{"formula": "Sr2Mg2CrH8", "sg": "R-3m", "xc": "r2SCAN+rVV10", "maximum local moment m_max [Bohr magnetons]": 0.79, "magnetization [T]": 0.00, "energetic preference for ferromagnetism over the lowest-lying alternative ordering [meV per magnetic atom]": -45}
{"formula": "Mg2TiO3", "sg": "R-3m", "xc": "r2SCAN", "V/N [Å3/atom]": 9}
{"formula": "ThCoBi", "sg": "F-43m", "case": "temperature: 900, bands: hse06, carriers: holes, doping: 19", "xc": "phonons at Γ and the response to a field (r2SCAN)", "total (electronic + ionic) dielectric constant passed to AMSET": 37.6, "ħω_po [meV]": 20}
{"formula": "B3 Li3 Nd2 O9", "sg": "P21/c", "xc": "r2SCAN+rVV10", "formation energy from the elements [eV atom⁻¹]": -3.0}